Relaxed structures from a DFT study of interstitial Nb inside the layer in free-standing monolayer 2H-MoS2

They can include metastable forms and reference structures, such as a clean host or a free molecule. Learned potentials proposed many of the starting structures, and made any amorphous part.

A slab (Mo36NbS72, charge +2, net moment 1 μB), relaxed in HSE06:
109
Lattice="18.902 0 0 -9.451 16.3696 0 0 0 19" pbc="T T F"
S 0.002 2.168 7.752
S -7.573 15.285 7.751
S 7.575 15.285 7.752
S 3.165 1.827 7.931
S 6.314 1.832 7.888
S 9.452 1.826 7.883
S 12.59 1.831 7.888
S 15.739 1.827 7.931
S -1.607 4.602 7.904
S 1.61 4.602 7.904
S 4.744 4.552 7.888
S 7.883 4.551 7.882
S 11.021 4.551 7.882
S 14.161 4.552 7.888
S -3.157 7.29 7.879
S 0.001 7.292 7.879
S 3.159 7.29 7.879
S 6.308 7.272 7.882
S 9.452 7.269 7.882
S 12.596 7.272 7.882
S -4.716 9.99 7.879
S -1.572 10.005 7.877
S 1.574 10.005 7.877
S 4.718 9.99 7.879
S 7.881 9.987 7.888
S 11.023 9.987 7.888
S -6.269 12.677 7.904
S -3.135 12.724 7.879
S 0.001 12.73 7.877
S 3.138 12.724 7.88
S 6.271 12.677 7.905
S 9.452 12.716 7.931
S -4.661 15.462 7.905
S -1.558 15.46 7.879
S 1.56 15.46 7.879
S 4.664 15.462 7.905
Mo 0 0 8.37
Mo 6.343 0.009 9.439
Mo 9.452 0.004 9.432
Mo 12.561 0.009 9.439
Mo 4.748 2.741 9.448
Mo 7.885 2.737 9.436
Mo 11.019 2.737 9.436
Mo 14.157 2.741 9.448
Mo 0.001 5.496 9.443
Mo 3.179 5.489 9.439
Mo 6.313 5.46 9.436
Mo 9.452 5.457 9.434
Mo 12.591 5.46 9.435
Mo 15.725 5.489 9.438
Mo -1.576 8.194 9.431
Mo 1.578 8.194 9.431
Mo 4.73 8.183 9.432
Mo 7.88 8.174 9.436
Mo 11.024 8.174 9.435
Mo 14.174 8.183 9.432
Mo -3.142 10.908 9.431
Mo 0.001 10.914 9.428
Mo 3.144 10.908 9.431
Mo 6.288 10.873 9.439
Mo 9.452 10.889 9.448
Mo 12.616 10.873 9.438
Mo -4.69 13.622 9.443
Mo -1.565 13.638 9.431
Mo 1.568 13.638 9.431
Mo 4.693 13.622 9.444
Mo -1.594 2.797 9.468
Mo 1.596 2.797 9.468
Mo -7.826 13.59 9.468
Mo 7.827 13.591 9.469
Mo -6.231 16.353 9.468
Mo 6.234 16.353 9.468
Nb 0 0 10.779
S 3.182 1.837 10.993
S 6.326 1.831 10.993
S 9.452 1.824 10.985
S 12.578 1.831 10.993
S 15.722 1.837 10.993
S -1.615 4.632 10.991
S 1.617 4.632 10.992
S 4.749 4.563 10.993
S 7.885 4.552 10.987
S 11.019 4.552 10.987
S 14.156 4.563 10.993
S -3.157 7.299 10.987
S 0.001 7.305 10.989
S 3.159 7.299 10.987
S 6.306 7.273 10.985
S 9.452 7.267 10.987
S 12.598 7.273 10.985
S -4.709 9.986 10.987
S -1.57 10.007 10.982
S 1.572 10.007 10.982
S 4.711 9.986 10.988
S 7.875 9.977 10.994
S 11.03 9.977 10.993
S -6.247 12.655 10.991
S -3.124 12.718 10.99
S 0.001 12.727 10.982
S 3.126 12.718 10.99
S 6.249 12.655 10.992
S 9.452 12.697 10.993
S -4.631 15.453 10.992
S -1.55 15.456 10.987
S 1.553 15.456 10.987
S 4.634 15.454 10.992
S 0.001 2.251 11.246
S -7.502 15.244 11.246
S 7.503 15.245 11.249

A slab (Mo36NbS72, charge +1), relaxed in HSE06:
109
Lattice="18.902 0 0 -9.451 16.3696 0 0 0 19" pbc="T T F"
S -0.001 2.184 7.808
S -7.559 15.275 7.807
S 7.556 15.275 7.803
S 3.15 1.818 7.94
S 6.309 1.829 7.887
S 9.45 1.827 7.88
S 12.592 1.829 7.887
S 15.751 1.818 7.941
S 4.738 4.548 7.887
S 7.88 4.549 7.88
S 11.021 4.549 7.88
S 14.162 4.548 7.887
S -1.611 4.631 7.899
S 1.61 4.631 7.899
S -3.16 7.297 7.872
S -0.001 7.306 7.871
S 3.159 7.297 7.872
S 6.308 7.271 7.88
S 9.45 7.269 7.88
S 12.593 7.271 7.88
S -4.711 9.984 7.872
S -1.571 10.006 7.868
S 1.57 10.006 7.868
S 4.71 9.985 7.872
S 7.881 9.99 7.887
S 11.02 9.99 7.887
S -6.245 12.658 7.899
S -3.124 12.716 7.871
S 0 12.726 7.868
S 3.123 12.716 7.871
S 6.245 12.658 7.899
S 9.451 12.732 7.941
S -4.636 15.448 7.899
S 4.635 15.448 7.899
S -1.552 15.456 7.872
S 1.551 15.456 7.872
Mo 9.449 16.367 8.438
Mo 6.356 0.001 9.434
Mo 9.45 0.001 9.427
Mo 12.545 0.002 9.434
Mo 4.738 2.735 9.446
Mo 7.882 2.735 9.432
Mo 11.019 2.735 9.432
Mo 14.162 2.735 9.446
Mo -0.001 5.523 9.439
Mo 3.179 5.503 9.434
Mo 6.31 5.458 9.432
Mo 9.45 5.456 9.431
Mo 12.591 5.458 9.432
Mo 15.722 5.503 9.434
Mo -1.577 8.202 9.425
Mo 1.576 8.202 9.424
Mo 4.727 8.183 9.426
Mo 7.878 8.175 9.432
Mo 11.022 8.175 9.432
Mo 14.174 8.183 9.427
Mo -3.136 10.903 9.425
Mo 0 10.912 9.421
Mo 3.135 10.903 9.425
Mo 6.274 10.863 9.434
Mo 9.45 10.897 9.446
Mo 12.627 10.863 9.434
Mo -4.668 13.607 9.439
Mo -1.56 13.633 9.425
Mo 1.559 13.633 9.425
Mo 4.667 13.607 9.439
Mo -1.577 2.838 9.467
Mo 1.576 2.836 9.467
Mo -7.781 13.585 9.467
Mo 7.781 13.586 9.467
Mo -6.207 16.316 9.467
Mo 6.206 16.315 9.467
Nb 9.449 16.367 10.661
S 3.165 1.827 10.981
S 6.321 1.827 10.987
S 9.45 1.822 10.98
S 12.58 1.827 10.988
S 15.736 1.827 10.981
S 4.743 4.561 10.987
S 7.882 4.55 10.982
S 11.019 4.55 10.982
S 14.158 4.561 10.988
S -1.619 4.665 10.989
S 1.618 4.665 10.989
S -3.159 7.307 10.983
S 0 7.321 10.986
S 3.158 7.307 10.983
S 6.304 7.273 10.98
S 9.45 7.267 10.982
S 12.597 7.273 10.98
S -4.702 9.98 10.983
S -1.568 10.007 10.977
S 1.567 10.007 10.977
S 4.701 9.98 10.983
S 7.872 9.98 10.988
S 11.029 9.98 10.988
S -6.22 12.634 10.989
S 6.219 12.635 10.989
S -3.111 12.708 10.986
S 0 12.722 10.977
S 3.11 12.708 10.986
S 9.451 12.714 10.981
S -4.603 15.438 10.989
S 4.601 15.438 10.989
S -1.544 15.451 10.983
S 1.543 15.451 10.983
S -0.001 2.274 11.192
S -7.481 15.231 11.194
S 7.478 15.23 11.197

A slab (Mo36NbS72, charge +1, net moment 2 μB), relaxed in HSE06:
109
Lattice="18.902 0 0 -9.451 16.3696 0 0 0 19" pbc="T T F"
S -0.019 2.2 7.749
S -7.556 15.251 7.751
S 7.622 15.311 7.778
S 6.291 1.823 7.893
S 9.442 1.823 7.884
S 12.587 1.829 7.888
S 15.74 1.837 7.932
S 4.726 4.536 7.893
S 7.868 4.542 7.886
S 11.012 4.546 7.882
S -1.616 4.629 7.9
S 1.594 4.623 7.895
S 14.156 4.554 7.886
S -3.159 7.3 7.871
S 0.001 7.309 7.873
S 3.158 7.294 7.879
S 6.301 7.265 7.884
S 9.444 7.263 7.883
S 12.59 7.269 7.88
S -4.709 9.985 7.873
S -1.565 10.01 7.871
S 1.581 10.013 7.873
S 4.723 9.995 7.879
S 7.878 9.985 7.889
S 11.022 9.983 7.888
S -6.251 12.657 7.904
S -3.122 12.717 7.875
S 0.011 12.732 7.873
S 3.146 12.729 7.878
S 6.283 12.687 7.907
S 9.461 12.712 7.935
S -4.651 15.438 7.898
S -1.556 15.457 7.88
S 1.567 15.461 7.878
S 4.68 15.466 7.907
S 3.121 1.8 7.96
Mo 0.056 0.032 8.396
Mo 9.454 0.001 9.431
Mo 12.567 0.008 9.437
Mo 7.87 2.728 9.437
Mo 11.012 2.733 9.434
Mo 14.153 2.741 9.445
Mo -0.004 5.521 9.439
Mo 3.167 5.491 9.438
Mo 6.298 5.451 9.437
Mo 9.442 5.451 9.433
Mo 12.584 5.458 9.432
Mo 15.718 5.507 9.433
Mo -1.576 8.204 9.425
Mo 1.578 8.205 9.427
Mo 4.728 8.186 9.431
Mo 7.874 8.169 9.435
Mo 11.019 8.169 9.433
Mo 14.174 8.183 9.427
Mo -3.134 10.903 9.426
Mo 0.008 10.918 9.424
Mo 3.149 10.913 9.429
Mo 6.291 10.878 9.439
Mo 9.45 10.885 9.448
Mo 12.628 10.859 9.436
Mo -4.672 13.606 9.442
Mo -1.556 13.633 9.429
Mo 1.575 13.64 9.429
Mo 4.699 13.625 9.442
Mo -3.112 16.367 9.439
Mo 4.722 2.726 9.453
Mo -1.608 2.832 9.467
Mo 1.543 2.843 9.47
Mo -7.803 13.561 9.471
Mo 7.841 13.602 9.469
Mo -6.22 16.284 9.472
Mo 6.252 16.359 9.467
Nb 0.064 0.036 10.704
S 3.13 1.807 10.976
S 6.306 1.82 10.994
S 9.444 1.82 10.983
S 12.576 1.829 10.99
S 15.724 1.848 10.988
S 7.872 4.544 10.985
S 11.013 4.548 10.984
S 4.729 4.551 10.993
S 14.152 4.566 10.987
S -1.625 4.662 10.987
S 1.6 4.657 10.997
S -3.159 7.309 10.983
S -0.001 7.323 10.986
S 3.156 7.304 10.984
S 6.298 7.268 10.984
S 9.446 7.262 10.984
S 12.595 7.271 10.98
S -4.701 9.978 10.984
S -1.563 10.01 10.978
S 1.577 10.014 10.979
S 4.714 9.991 10.985
S 7.871 9.975 10.992
S 11.031 9.972 10.989
S -6.226 12.63 10.991
S -3.109 12.707 10.988
S 0.01 12.728 10.979
S 3.134 12.722 10.987
S 6.259 12.667 10.989
S 9.461 12.692 10.991
S -4.618 15.427 10.999
S -1.547 15.451 10.984
S 1.56 15.456 10.985
S 4.651 15.457 10.987
S -0.025 2.289 11.245
S 7.553 15.273 11.216
S -7.481 15.202 11.251

A slab (Mo36NbS72, charge +1), relaxed in HSE06:
109
Lattice="18.902 0 0 -9.451 16.3696 0 0 0 19" pbc="T T F"
S 0.001 2.187 7.797
S -7.557 15.276 7.797
S 7.567 15.281 7.805
S 3.148 1.817 7.945
S 6.308 1.83 7.888
S 9.451 1.828 7.881
S 12.594 1.83 7.888
S 15.752 1.821 7.941
S 4.739 4.547 7.888
S 7.881 4.55 7.882
S 14.164 4.55 7.888
S -1.609 4.631 7.9
S 1.61 4.631 7.899
S 11.022 4.55 7.881
S -3.157 7.298 7.872
S 0.002 7.307 7.871
S 3.161 7.297 7.873
S 6.309 7.271 7.881
S 9.452 7.27 7.881
S 12.595 7.271 7.88
S -4.709 9.986 7.872
S -1.569 10.007 7.868
S 1.573 10.008 7.868
S 4.714 9.987 7.873
S 7.882 9.991 7.888
S 11.023 9.991 7.888
S -6.245 12.661 7.9
S -3.122 12.717 7.872
S 0.003 12.728 7.869
S 3.128 12.719 7.872
S 6.252 12.663 7.901
S 9.453 12.731 7.941
S -4.636 15.448 7.899
S -1.551 15.458 7.873
S 1.555 15.458 7.873
S 4.642 15.451 7.901
Mo 0.007 0.004 8.432
Mo 6.355 0.002 9.435
Mo 9.453 0.002 9.427
Mo 12.55 0.003 9.435
Mo 4.738 2.735 9.448
Mo 7.882 2.735 9.433
Mo 11.02 2.736 9.433
Mo 14.164 2.737 9.447
Mo -3.178 5.504 9.434
Mo 0.001 5.523 9.439
Mo 3.18 5.502 9.435
Mo 6.31 5.458 9.433
Mo 9.452 5.456 9.432
Mo 12.593 5.459 9.433
Mo -4.725 8.184 9.427
Mo -1.575 8.203 9.425
Mo 1.578 8.203 9.425
Mo 4.729 8.184 9.427
Mo 7.88 8.175 9.433
Mo 11.024 8.175 9.433
Mo -6.273 10.865 9.434
Mo -3.134 10.904 9.425
Mo 0.002 10.914 9.421
Mo 3.139 10.905 9.425
Mo 6.278 10.866 9.435
Mo 9.452 10.897 9.447
Mo -4.667 13.609 9.439
Mo -1.558 13.634 9.425
Mo 1.563 13.635 9.425
Mo 4.673 13.611 9.439
Mo -1.578 2.836 9.468
Mo 1.573 2.839 9.469
Mo -7.784 13.584 9.468
Mo 7.79 13.588 9.469
Mo -6.206 16.312 9.469
Mo 6.212 16.321 9.469
Nb 0.008 0.004 10.668
S 3.162 1.826 10.981
S 6.322 1.827 10.989
S 9.452 1.823 10.98
S 12.581 1.828 10.988
S 15.737 1.83 10.983
S 4.743 4.561 10.989
S 7.883 4.551 10.983
S 11.02 4.551 10.983
S 14.16 4.563 10.988
S -1.617 4.665 10.989
S 1.618 4.666 10.991
S -3.157 7.308 10.983
S 0.001 7.322 10.986
S 3.16 7.308 10.983
S 6.305 7.273 10.98
S 9.452 7.268 10.983
S 12.599 7.274 10.98
S -4.7 9.981 10.983
S -1.565 10.009 10.977
S 1.57 10.009 10.977
S 4.704 9.982 10.983
S 7.874 9.981 10.988
S 11.032 9.981 10.988
S -6.22 12.636 10.99
S 6.226 12.639 10.99
S -3.109 12.709 10.986
S 0.003 12.724 10.977
S 3.115 12.711 10.986
S 9.453 12.712 10.983
S -4.602 15.437 10.991
S 4.608 15.441 10.99
S -1.543 15.452 10.983
S 1.546 15.452 10.984
S -0.001 2.276 11.202
S -7.48 15.23 11.203
S 7.49 15.237 11.198

A slab (Mo36NbS72, net moment 1 μB), relaxed in HSE06:
109
Lattice="18.902 0 0 -9.451 16.3696 0 0 0 19" pbc="T T F"
S 0 2.177 7.774
S -7.566 15.28 7.77
S 7.569 15.281 7.772
S 3.145 1.816 7.947
S 6.306 1.826 7.892
S 9.452 1.825 7.886
S 12.597 1.826 7.893
S 15.757 1.816 7.947
S 4.735 4.547 7.893
S 7.88 4.549 7.887
S 11.023 4.549 7.887
S 14.168 4.548 7.893
S -1.603 4.621 7.904
S 1.604 4.62 7.904
S -3.156 7.295 7.877
S 0.001 7.304 7.876
S 3.157 7.295 7.878
S 6.307 7.272 7.886
S 9.452 7.271 7.887
S 12.597 7.272 7.886
S -4.71 9.988 7.877
S -1.569 10.006 7.873
S 1.572 10.006 7.873
S 4.712 9.988 7.878
S 7.881 9.995 7.893
S 11.023 9.995 7.892
S -6.251 12.67 7.902
S -3.124 12.717 7.875
S 0.001 12.726 7.873
S 3.127 12.717 7.876
S 6.253 12.671 7.903
S 9.452 12.737 7.947
S -4.648 15.448 7.902
S 4.65 15.449 7.904
S -1.554 15.456 7.877
S 1.556 15.456 7.877
Mo 0.003 0.001 8.436
Mo 9.452 -0.001 9.431
Mo 4.736 2.734 9.45
Mo 7.881 2.733 9.437
Mo 11.022 2.733 9.437
Mo -3.173 5.5 9.438
Mo 0.001 5.519 9.443
Mo 3.174 5.5 9.439
Mo 6.308 5.458 9.437
Mo 9.452 5.456 9.436
Mo 12.595 5.458 9.437
Mo -4.724 8.185 9.431
Mo -1.575 8.202 9.429
Mo 1.576 8.202 9.429
Mo 4.726 8.185 9.431
Mo 7.879 8.177 9.437
Mo 11.025 8.177 9.437
Mo -6.274 10.871 9.437
Mo -3.135 10.904 9.428
Mo 0.001 10.913 9.425
Mo 3.137 10.904 9.429
Mo 6.276 10.871 9.438
Mo 9.452 10.9 9.449
Mo -4.67 13.61 9.441
Mo -1.559 13.633 9.428
Mo 1.561 13.633 9.428
Mo 4.673 13.61 9.442
Mo -3.1 16.368 9.437
Mo 3.102 16.368 9.438
Mo 14.167 2.734 9.45
Mo -1.575 2.828 9.47
Mo 1.575 2.828 9.47
Mo -7.789 13.591 9.469
Mo 7.791 13.592 9.47
Mo -6.216 16.319 9.469
Mo 6.217 16.32 9.47
Nb 0.003 0.001 10.66
S 3.16 1.823 10.98
S 6.318 1.823 10.99
S 9.451 1.82 10.982
S 12.585 1.823 10.99
S 15.743 1.824 10.981
S 7.881 4.549 10.986
S 11.022 4.55 10.986
S 4.739 4.559 10.99
S 14.164 4.56 10.991
S -1.611 4.653 10.993
S 1.612 4.653 10.993
S -3.155 7.305 10.986
S 0.001 7.319 10.989
S 3.156 7.305 10.987
S 6.303 7.274 10.983
S 9.452 7.269 10.985
S 12.6 7.274 10.983
S -4.702 9.984 10.985
S -1.567 10.008 10.98
S 1.568 10.008 10.981
S 4.704 9.984 10.986
S 7.873 9.986 10.99
S 11.032 9.986 10.99
S -6.226 12.647 10.991
S 6.228 12.648 10.992
S -3.112 12.71 10.988
S 0.001 12.723 10.98
S 3.114 12.711 10.989
S 9.452 12.72 10.98
S -4.616 15.438 10.991
S -1.547 15.45 10.985
S 1.548 15.45 10.986
S 4.618 15.439 10.992
S 0 2.266 11.229
S -7.488 15.235 11.229
S 7.492 15.237 11.23

A slab (Mo36NbS72, charge -1), relaxed in r2SCAN+rVV10:
109
Lattice="19.0338 0 0 -9.5169 16.4837 0 0 0 19" pbc="T T F"
S -0.002 2.172 7.729
S -7.635 15.393 7.726
S 7.64 15.399 7.73
S 3.157 1.822 7.943
S 6.344 1.834 7.887
S 9.517 1.835 7.88
S 12.689 1.834 7.888
S 15.873 1.824 7.944
S -1.609 4.638 7.897
S 1.608 4.638 7.897
S 4.761 4.574 7.888
S 7.932 4.578 7.882
S 11.101 4.578 7.882
S 14.271 4.575 7.889
S -3.176 7.341 7.871
S 3.176 7.341 7.871
S 6.348 7.322 7.881
S 9.516 7.322 7.882
S 12.685 7.321 7.88
S 0 7.35 7.868
S -4.745 10.059 7.869
S -1.581 10.074 7.863
S 1.583 10.074 7.864
S 4.747 10.06 7.872
S 7.935 10.069 7.888
S 11.099 10.069 7.887
S -6.303 12.769 7.895
S -3.149 12.806 7.866
S 0.001 12.814 7.863
S 3.152 12.807 7.869
S 6.305 12.771 7.898
S 9.517 12.832 7.943
S -4.695 15.554 7.894
S -1.569 15.561 7.869
S 1.571 15.561 7.871
S 4.698 15.556 7.898
Mo 0.006 0.001 8.414
Mo 7.933 2.748 9.438
Mo 11.099 2.748 9.439
Mo -3.189 5.533 9.44
Mo 3.188 5.532 9.439
Mo 6.348 5.494 9.438
Mo 9.517 5.492 9.437
Mo 12.685 5.494 9.439
Mo 0 5.551 9.443
Mo -4.756 8.241 9.431
Mo 4.756 8.242 9.432
Mo 7.931 8.236 9.439
Mo 11.102 8.236 9.438
Mo -1.585 8.257 9.428
Mo 1.585 8.258 9.428
Mo -6.318 10.953 9.438
Mo -3.156 10.98 9.426
Mo 0.001 10.988 9.423
Mo 3.158 10.98 9.429
Mo 6.32 10.954 9.44
Mo -4.708 13.705 9.441
Mo -1.571 13.725 9.426
Mo 1.573 13.725 9.428
Mo 4.71 13.706 9.444
Mo -3.13 16.476 9.437
Mo 0.001 16.479 9.431
Mo 3.131 16.477 9.44
Mo 4.763 2.748 9.451
Mo 14.269 2.749 9.453
Mo -1.584 2.834 9.473
Mo 1.58 2.834 9.472
Mo 9.517 10.98 9.452
Mo -7.853 13.692 9.471
Mo 7.855 13.695 9.472
Mo -6.271 16.432 9.47
Mo 6.273 16.437 9.473
Nb 0.006 0 10.671
S 3.171 1.828 10.987
S 6.356 1.83 10.998
S 9.516 1.828 10.99
S 12.676 1.831 11
S 15.86 1.831 10.991
S 4.765 4.586 10.998
S 7.933 4.578 10.993
S 11.1 4.579 10.994
S 14.268 4.588 10.999
S -1.616 4.672 11.002
S 1.615 4.671 11.002
S 6.344 7.324 10.991
S 9.517 7.321 10.993
S 12.69 7.325 10.991
S -3.174 7.353 10.993
S 0 7.366 10.996
S 3.174 7.352 10.993
S -4.735 10.056 10.992
S -1.578 10.077 10.986
S 1.578 10.077 10.987
S 4.737 10.057 10.994
S 7.926 10.06 10.999
S 11.109 10.06 10.998
S -6.277 12.746 10.999
S 6.28 12.748 11.002
S -3.136 12.798 10.994
S 0 12.81 10.986
S 3.137 12.799 10.996
S 9.518 12.817 10.989
S -4.662 15.544 10.999
S 4.665 15.546 11.002
S -1.561 15.554 10.991
S 1.562 15.554 10.993
S -0.001 2.261 11.274
S -7.557 15.348 11.272
S 7.564 15.354 11.273

A slab (Mo36NbS72, charge -1), relaxed in HSE06:
109
Lattice="18.902 0 0 -9.451 16.3696 0 0 0 19" pbc="T T F"
S -0.001 2.168 7.737
S -7.575 15.286 7.732
S 7.578 15.289 7.734
S 6.302 1.824 7.895
S 9.452 1.824 7.889
S 12.601 1.824 7.897
S 4.73 4.546 7.897
S 7.878 4.548 7.891
S 11.025 4.548 7.891
S 14.173 4.546 7.898
S -1.597 4.607 7.908
S 1.597 4.607 7.908
S -3.153 7.292 7.881
S 0.001 7.3 7.879
S 3.154 7.292 7.881
S 6.304 7.272 7.889
S 9.451 7.272 7.889
S 12.599 7.272 7.889
S -4.711 9.991 7.878
S -1.569 10.005 7.874
S 1.571 10.006 7.874
S 4.713 9.992 7.879
S 7.879 9.999 7.893
S 11.024 9.999 7.893
S -6.259 12.682 7.901
S -3.127 12.719 7.874
S 0.001 12.726 7.873
S 3.129 12.719 7.876
S 6.261 12.684 7.903
S 9.451 12.743 7.947
S -4.662 15.45 7.902
S -1.557 15.455 7.878
S 1.56 15.456 7.879
S 4.665 15.451 7.905
S 3.139 1.813 7.952
S 15.762 1.815 7.953
Mo 0.004 0.002 8.426
Mo 7.879 2.731 9.439
Mo 11.023 2.732 9.439
Mo -3.167 5.496 9.442
Mo 0 5.515 9.446
Mo 3.167 5.496 9.441
Mo 6.305 5.458 9.439
Mo 9.451 5.456 9.438
Mo 12.597 5.458 9.44
Mo -4.722 8.186 9.432
Mo -1.573 8.202 9.431
Mo 1.575 8.202 9.431
Mo 4.723 8.187 9.432
Mo 7.877 8.18 9.437
Mo 11.026 8.18 9.437
Mo -6.274 10.878 9.436
Mo -3.134 10.906 9.427
Mo 0.001 10.913 9.425
Mo 3.136 10.906 9.428
Mo 6.276 10.879 9.437
Mo 9.452 10.904 9.448
Mo -4.675 13.612 9.439
Mo -1.56 13.632 9.427
Mo 1.562 13.632 9.428
Mo 4.677 13.613 9.441
Mo -3.107 16.364 9.438
Mo 0.001 16.366 9.432
Mo 3.109 16.365 9.439
Mo 4.732 2.732 9.452
Mo 14.169 2.733 9.454
Mo -1.574 2.816 9.474
Mo 1.573 2.816 9.473
Mo -7.799 13.598 9.467
Mo 7.802 13.599 9.468
Mo -6.226 16.323 9.469
Mo 6.227 16.326 9.471
Nb 0.004 0.001 10.66
S 3.153 1.818 10.979
S 6.314 1.819 10.99
S 9.451 1.818 10.983
S 12.588 1.82 10.992
S 15.748 1.821 10.981
S 7.879 4.549 10.986
S 11.023 4.549 10.986
S -1.605 4.64 10.995
S 1.605 4.639 10.995
S 4.734 4.557 10.991
S 14.168 4.558 10.993
S -3.153 7.304 10.987
S 0.001 7.317 10.991
S 3.154 7.303 10.986
S 6.301 7.276 10.982
S 9.451 7.273 10.984
S 12.602 7.277 10.983
S -4.703 9.989 10.984
S -1.567 10.01 10.98
S 1.569 10.009 10.98
S 4.705 9.989 10.984
S 7.871 9.992 10.988
S 11.032 9.992 10.987
S -6.235 12.66 10.988
S -3.115 12.712 10.986
S 0.001 12.724 10.979
S 3.117 12.712 10.987
S 6.238 12.661 10.99
S 9.452 12.727 10.976
S -4.63 15.438 10.99
S -1.551 15.448 10.984
S 1.552 15.448 10.985
S 4.633 15.439 10.991
S 0 2.256 11.268
S -7.497 15.239 11.263
S 7.502 15.243 11.264

A slab (Mo36NbS72, charge -2, net moment 1 μB), relaxed in r2SCAN+rVV10:
109
Lattice="19.0338 0 0 -9.5169 16.4837 0 0 0 19" pbc="T T F"
S 0.176 2.351 7.528
S 7.44 15.138 7.755
S 15.987 1.694 7.907
S 12.692 1.808 7.938
S -1.577 4.782 7.863
S 3.273 1.832 7.999
S 9.52 1.842 7.979
S 6.376 1.856 8.007
S 4.797 4.63 8.049
S 7.948 4.617 8.037
S 11.107 4.607 7.995
S 14.294 4.583 7.951
S 1.678 4.704 7.989
S -3.186 7.38 8.005
S 0.014 7.39 8.014
S 12.675 7.364 8.038
S -1.605 10.078 8.028
S 3.082 12.733 8.033
S -3.187 12.807 8.035
S -0.04 12.783 8.012
S 4.573 15.441 7.969
S -1.601 15.549 7.981
S 1.517 15.521 7.975
S -4.766 15.555 8.032
S 3.185 7.345 8.074
S 6.362 7.36 8.102
S 9.519 7.371 8.085
S 4.714 10.013 8.101
S -4.779 10.09 8.058
S 1.559 10.052 8.054
S 7.941 10.102 8.148
S 11.069 10.129 8.133
S 6.189 12.642 8.074
S -6.34 12.828 8.088
S 9.523 12.898 8.242
S -8.092 15.653 8.343
Nb 18.301 0.412 8.499
Mo -1.503 2.951 9.325
Mo 6.374 0.001 9.549
Mo 11.13 2.746 9.516
Mo 14.327 2.703 9.45
Mo 1.683 2.814 9.453
Mo -3.151 5.52 9.513
Mo 0.005 5.545 9.523
Mo 12.715 5.488 9.539
Mo 6.17 16.279 9.503
Mo -0.021 16.479 9.53
Mo 3.086 16.456 9.518
Mo 3.292 0.065 9.645
Mo 4.805 2.782 9.574
Mo 7.964 2.761 9.56
Mo 3.193 5.524 9.615
Mo 6.375 5.511 9.62
Mo 9.543 5.503 9.593
Mo -4.756 8.245 9.591
Mo 1.572 8.243 9.618
Mo -1.593 8.254 9.58
Mo 11.115 8.256 9.64
Mo 3.107 10.945 9.634
Mo -3.17 10.982 9.601
Mo -0.032 10.974 9.597
Mo 4.614 13.644 9.603
Mo -4.724 13.725 9.623
Mo -1.594 13.729 9.567
Mo 1.521 13.704 9.57
Mo 4.737 8.217 9.663
Mo 7.943 8.254 9.671
Mo 6.261 10.907 9.682
Mo -6.318 10.997 9.656
Mo 9.506 11.035 9.717
Mo 7.655 13.616 9.684
Mo -7.749 13.715 9.784
Mo 9.426 15.616 10.502
S -0.018 1.598 10.71
S 15.986 1.797 10.899
S 12.747 1.833 11.037
S 14.323 4.508 11.037
S 6.388 1.839 11.113
S 9.558 1.831 11.086
S 3.189 1.913 11.115
S -1.56 4.571 11.061
S 1.563 4.551 11.094
S 7.973 4.566 11.146
S 11.153 4.553 11.1
S -3.168 7.298 11.121
S -0.023 7.312 11.138
S 12.719 7.287 11.144
S -0.041 12.814 11.141
S 4.57 15.527 11.12
S -1.574 15.577 11.106
S 1.527 15.567 11.097
S 4.786 4.584 11.161
S 3.138 7.308 11.202
S 6.355 7.311 11.209
S 9.548 7.307 11.189
S -4.728 10.045 11.174
S 4.672 10.017 11.228
S -1.601 10.058 11.158
S 1.524 10.053 11.184
S 7.918 10.073 11.248
S 11.12 10.081 11.223
S 6.134 12.693 11.239
S -3.134 12.815 11.156
S 3.05 12.785 11.174
S 9.481 12.959 11.237
S -4.644 15.593 11.156
S -6.199 12.763 11.275
S 7.375 15.321 11.418
S -7.506 15.52 11.472
